formula & symmetry & case & method & mean atomic volume [Å^3/atom] \\
\hline
W0.267Ta0.733B & Cmcm & random substitutional alloy & r2SCAN & 11.0 \\
GdFe0.25V0.75O3 & Pnma & random substitutional alloy & r2SCAN+U & 11.5 \\
GdV0.375Ga0.625O3 & Pnma & random alloy & r2SCAN+U & 11.3 \\
Gd0.5Dy1.5O3 & Ia-3 & random alloy & r2SCAN & 15.1 \\
Sn2IBr3 & C2/m & - & r2SCAN+rVV10 & 34.8 \\
Ca0.508Ba0.492O & Fm-3m & random substitutional alloy & r2SCAN & 17.5 \\
HgCd3Te4 & P-43m & - & r2SCAN+rVV10 & 34.6 \\
LuMn0.75Ni0.25O3 & P21/c & random substitutional alloy & r2SCAN+U & 10.8 \\